formula, symmetry, system, theory, remark, result
ordered Hf0.5Ti0.5N, "P4/mmm, #123", -, PBE, -, density of states within about 0.4 eV of the Fermi energy 0.422 states/eV per atom
CSi9, "I-4m2, #119", -, r²SCAN, -, density of states within about 0.4 eV of the Fermi energy 0.038 states/eV per atom
Al5CuMoW, "Cmmm, #65", "neutral Mo antisite on the W site, +1.5% biaxial epitaxial strain on (110) (ordered-phase indexing), 32-atom simulation cell", PBE, -, density of states within about 0.4 eV of the Fermi energy 0.192 states/eV per atom
CoNi2Si6, Immm, "neutral Ni vacancy, 36-atom cell", PBEsol, -, density of states within about 0.4 eV of the Fermi energy 0.218 states/eV per atom
MoNbB4, "P6/mmm, #191", "Hf on the Nb site, 1/4 substitution", PBEsol, -, density of states within about 0.4 eV of the Fermi energy 0.375 states/eV per atom
Hf4CN3, "R-3m, #166", -, r²SCAN, -, density of states within about 0.4 eV of the Fermi energy 0.230 states/eV per atom
ordered Ta0.25Nb0.75N, "Cm, #8", "neutral Nb monovacancy (site 2 of 3), 24-atom supercell", LDA, -, density of states within about 0.4 eV of the Fermi energy 0.237 states/eV per atom
AlB2-type TaB2, "P6/mmm, #191", "Hf on the Ta site, +0.75% biaxial strain in the (0001) plane, 1/8 doping", LAK, -, density of states within about 0.4 eV of the Fermi energy 0.302 states/eV per atom
PbZnAc2, "Fm-3m, #225", -, PBEsol, -, density of states within about 0.4 eV of the Fermi energy 0.901 states/eV per atom
PtCo2MnFe4, "P4/mmm, #123", -, r²SCAN, -, density of states within about 0.4 eV of the Fermi energy 0.523 states/eV per atom; DOS spin polarization near EF -39.37 %; largest on-site spin moment 3.100 μ_B
NiCo4Hf5, "P4/mmm, #123", "Sc on the Hf site (site 3 of 3), 20% Sc doping", RPBE, doubtful, density of states within about 0.4 eV of the Fermi energy 0.764 states/eV per atom; net μ_spin per cell 2.329 μ_B; largest on-site spin moment 0.796 μ_B
Ge3C, "P3m1, #156", -, MS2, -, density of states within about 0.4 eV of the Fermi energy 0.127 states/eV per atom
rock-salt InN, Fm-3m, "Si substituting for N, 6.25% Si", r²SCAN, doubtful, density of states within about 0.4 eV of the Fermi energy 0.157 states/eV per atom
face-centered cubic Pt, -, -, rSCAN, -, density of states within about 0.4 eV of the Fermi energy 1.406 states/eV per atom
Ni3CoSi8, "Pm-3m, #221", "Bi on the Si site, 1/16 substitution", rSCAN, -, density of states within about 0.4 eV of the Fermi energy 0.252 states/eV per atom
Si5C3Ge2, Cm, "B substituting for C (site 2 of 3), 16.7% B", GFN1-xTB (tight binding), -, density of states within about 0.4 eV of the Fermi energy 0.109 states/eV per atom